{"compound": "Sn2Ba5As6", "space_group": "Pbam, orthorhombic", "method": "r2SCAN+rVV10", "electrons per atom (filled shells, Ba 5p)": 6.0, "band centre from the valence band top (filled shells, Ba 5p) [eV]": -13.27, "electrons per atom (filled shells, Sn 5s)": 1.3, "band centre from the valence band top (filled shells, Sn 5s) [eV]": -7.79, "electrons per atom (filled shells, Sn 5p)": 2.4, "electrons per atom (filled shells, As 4s)": 1.8}
{"compound": "ThCu2RbCl8", "space_group": "P-1, triclinic", "method": "HSE", "calculated least direct gap [eV]": 0.88, "calculated band gap with spin-orbit coupling [eV]": 0.88}